| Formula | Symmetry | Theory | Remark | Result |
|---|---|---|---|---|
| Cr₂O₆Sr₃ | I4/mmm | r2SCAN+U | the magnetic order is undecided | site magnetic moment (max.) 2.30 μB; μ_0M_s 0.00 T; energy by which FM order is favored over the best competing order -1 meV per magnetic atom |
| B₃LaMnSi(116) slab | I4/mmm | r2SCAN | - | specific surface energy 1.49 J/m² |